We ran DFT (PBEsol) on the (100) 180° DW in polar Pca21-phase ZrO₂ (at -3% biaxial strain transverse to the polar axis, keeping the tetragonal pattern with the polar layers in register) (remark: not checked against measurements) and found that its σDW is 235.1 mJ/m², its areal energy barrier for the whole domain wall to move by one step, oxygen not leaving its cation tetrahedron is 49.7 mJ/m² and its polarization jump across the domain wall, O kept within its cation tetrahedron is 128.9 μC/cm².

When the 90° H-T (head-to-tail) DW with wall plane (101) in HfO₂ (Pca2_1, No. 29) (a twin that exchanges a and c, by the operation (c,-b,a)) is calculated with HSE06 on r²SCAN+rVV10 geometries (remark: not checked against measurements), the σDW is 612.7 mJ/m² and the areal energy barrier for the whole domain wall to move by one step, oxygen not leaving its cation tetrahedron is 67.6 mJ/m².